First-principles data

Compound  System  Functional  Ground-state spin multiplicity
gaseous SiMe2Ph⁻  anion of: dimethyl(phenyl)silicon  ωB97M-V//ωB97X-D3(BJ)  1